Simulation summary

Compound, Case, Theory, Remark, Result
a-InGaZnO (In:Ga:Zn = 4:2:3), "O atom (bonded to 2 In and 1 Ga; 2.85 Å from the defect) at an O vacancy (charge 0; the missing O was bonded to 3 In and 1 Zn; nearest metals In at 1.8 Å, Zn at 1.8 Å, In at 2.5 Å, In at 3.1 Å and Zn at 3.6 Å)", HSE06 on r²SCAN geometries, such values missed their lab check; a learned potential made the glass, ¹⁷O quadrupolar coupling constant C_Q 4.59 MHz
amorphous-phase Ga2O3, "O atom (bonded to 3 Ga; 3.51 Å from the defect) at an O vacancy holding one H (charge +1; as H on metal; the missing O was bonded to 3 Ga; nearest metals Ga at 1.9 Å, Ga at 2.2 Å, Ga at 2.3 Å, Ga at 3.3 Å and Ga at 3.7 Å)", HSE06 on r²SCAN geometries, such values missed their lab check; a learned potential made the glass, ¹⁷O quadrupolar coupling constant C_Q 6.49 MHz
low-density non-crystalline InGaZnO4 (mass density 5.53 g/cm³), "O atom (bonded to 3 In and 1 Ga; 3.61 Å from the defect) at an O vacancy holding one H (charge -1; as H on metal; the missing O was bonded to 4 In; nearest metals In at 1.9 Å, In at 2.0 Å, In at 2.5 Å, In at 2.7 Å and Ga at 3.6 Å)", r²SCAN, "such values missed their lab check; a learned potential made the glass; metals trap two of the electrons, and in HSE06 such forms are almost never as stable as charge +1; includes a lasting rearrangement of the glass", ¹⁷O quadrupolar coupling constant C_Q 2.96 MHz; ηQ 0.26
In-Zn-O in the amorphous phase (In:Zn at. ratio 1:2), "O atom (bonded to 2 In and 2 Zn; 2.73 Å from the defect) at interstitial H (charge -1; as H on metal; nearest metals In at 1.9 Å, In at 1.9 Å, In at 3.1 Å, Zn at 3.1 Å and Zn at 3.2 Å)", HSE06 on r²SCAN geometries, "such values missed their lab check; a learned potential made the glass; usually not the lowest form at this charge; the sign means little, as η is near 1", ¹⁷O quadrupolar coupling constant C_Q -2.26 MHz
a-InGaZnO (In:Ga:Zn = 3:1:2), "O atom (bonded to 2 In, 1 Ga and 1 Zn; to 1 In, 1 Ga and 1 Zn without the defect; 3.07 Å from the defect) at an O vacancy (charge +2; the missing O was bonded to 2 In and 1 Ga; nearest metals In at 2.2 Å, In at 2.5 Å, Ga at 3.0 Å, Ga at 3.1 Å and In at 3.3 Å)", r²SCAN, "such values missed their lab check; a learned potential made the glass; includes a lasting rearrangement of the glass; the sign means little, as η is near 1", ¹⁷O quadrupolar coupling constant C_Q -1.94 MHz; ηQ 0.95
a-InGaZnO (In:Ga:Zn = 2:2:1), "O atom (bonded to 1 In and 2 Ga at 1.83 to 2.33 Å), defect-free, quenched sample 2", r²SCAN with semicore states, such values missed their lab check; a learned potential made the glass, ¹⁷O quadrupolar coupling constant C_Q -4.75 MHz
In-Ga-O in the amorphous phase (In:Ga at. ratio 3:1), "O atom (bonded to 4 In; to 3 In without the defect; 2.52 Å from the defect) at interstitial H (charge -1; as H on metal; nearest metals In at 1.9 Å, In at 2.0 Å, Ga at 3.0 Å, In at 3.1 Å and In at 3.4 Å)", HSE06 on r²SCAN geometries, "such values missed their lab check; a learned potential made the glass; usually not the lowest form at this charge; includes a lasting rearrangement of the glass; the sign means little, as η is near 1", ¹⁷O quadrupolar coupling constant C_Q 3.35 MHz
a-InGaZnO (In:Ga:Zn = 2:1:1), "O atom (bonded to 1 In, 1 Ga and 2 Zn; 2.52 Å from the defect) at interstitial H (charge -1; as a hydroxyl; nearest metals Ga at 2.3 Å, Ga at 2.4 Å, Zn at 2.6 Å, Zn at 2.6 Å and Zn at 2.6 Å)", r²SCAN, "such values missed their lab check; a learned potential made the glass; it may ionize in a larger cell; metals trap two of the electrons, and in HSE06 such forms are almost never as stable as charge +1", ¹⁷O quadrupolar coupling constant C_Q 2.48 MHz; ηQ 0.78
a-InGaZnO (In:Ga:Zn = 10:1:1), "O atom (bonded to 3 In and 1 Ga; 2.76 Å from the defect) at an O vacancy holding one H (charge +1; as H on metal; the missing O was bonded to 4 In; nearest metals In at 2.0 Å, In at 2.3 Å, In at 2.6 Å, In at 2.7 Å and Ga at 3.4 Å)", r²SCAN, "such values missed their lab check; a learned potential made the glass; the sign means little, as η is near 1", ¹⁷O quadrupolar coupling constant C_Q 2.14 MHz; ηQ 0.95
amorphous In-Ga-Zn oxide (In:Ga:Zn = 1:2:1), "O atom (bonded to 1 In and 2 Zn at 1.90 to 2.05 Å), defect-free, quenched sample 1", HSE06 on r²SCAN geometries, such values missed their lab check; a learned potential made the glass, ¹⁷O quadrupolar coupling constant C_Q 4.11 MHz
amorphous In-Ga oxide (In:Ga = 1:1), "O atom (bonded to 4 In; 2.51 Å from the defect) at an O vacancy holding one H (charge -1; as H on metal; the missing O was bonded to 4 In; nearest metals In at 2.1 Å, In at 2.3 Å, In at 2.3 Å, In at 2.6 Å and Ga at 3.1 Å)", HSE06 on r²SCAN geometries, "such values missed their lab check; a learned potential made the glass; it may ionize in a larger cell; metals trap two of the electrons, and in HSE06 such forms are almost never as stable as charge +1", ¹⁷O quadrupolar coupling constant C_Q -3.18 MHz
a-InGaZnO (In:Ga:Zn = 1:1:2), "O atom (bonded to 1 Ga and 2 Zn; 3.47 Å from the defect) at an O vacancy (charge 0; the missing O was bonded to 1 Ga and 2 Zn; nearest metals Ga at 1.5 Å, Zn at 1.6 Å, Zn at 2.0 Å, Zn at 3.5 Å and Zn at 3.6 Å)", r²SCAN, such values missed their lab check; a learned potential made the glass, ¹⁷O quadrupolar coupling constant C_Q 5.01 MHz; ηQ 0.58
a-InGaZnO (In:Ga:Zn = 1:4:1), "O atom (bonded to 2 Ga and 1 Zn; 3.48 Å from the defect) at interstitial H (charge -1; as a hydroxyl; nearest metals Ga at 2.4 Å, Zn at 2.5 Å, Zn at 2.5 Å, Ga at 2.8 Å and In at 3.0 Å)", HSE06 on r²SCAN geometries, "such values missed their lab check; a learned potential made the glass; it may ionize in a larger cell; metals trap two of the electrons, and in HSE06 such forms are almost never as stable as charge +1", ¹⁷O quadrupolar coupling constant C_Q 5.20 MHz